First-principles data

PBEsol gives Ba3Hf2O7 [I4/mmm] (biaxial ε∥ = +0.75%, (100) plane) a static relative permittivity of 38.8.

SG4 predicts that PdGa7 [Fm-3m] has an E_form of -0.13 eV/atom.

SCAN gives HfRh2Sc2 [P-3m1] an E_form of -0.88 eV/atom.

r2SCAN predicts that AlCu2Ti [Fm-3m] (uniaxial [110] strain of -1.5%) has a DOS within ~0.2 eV of EF of 0.396 states/eV per atom, an average vF of 5.304 10⁵ m/s, an E_strained − E_unstrained of 1.234 meV per atom and a uniaxial stress (tension positive) of -2.332 GPa.

HSE06 predicts that CSi5 [P3m1] (biaxial ε∥ = -0.8%, (0001) plane) has a lowest q = 0 optical phonon frequency ν_opt (minus sign if imaginary) of 107.5 cm⁻¹.

PBEsol predicts that scheelite GeHfO4 (uniaxial strain ∥ [100]: +2.4%, transverse dimensions constant) (remark: doubtful: two programs disagree under PBEsol) has an E_strained − E_unstrained of 7.579 meV per atom.

rVV10 predicts that PtS4Se2V2 [C2/m] has a DOS within ~0.2 eV of EF of 0.448 states/eV per atom, an electron spin polarization in an energy window around EF of 35.59 % and a highest spin magnetic moment among all atomic sites of 1.034 Bohr magnetons.

r2SCAN gives ordered Cs1.25K0.75S0.5Se0.5 [Cm] (uniaxial [100] strain of +2.4%) a lowest q = 0 optical phonon frequency ν_opt (minus sign if imaginary) of 33.72 cm⁻¹, a direction-averaged optical dielectric constant of 3.205 and a n∞ (orientational average) of 1.790.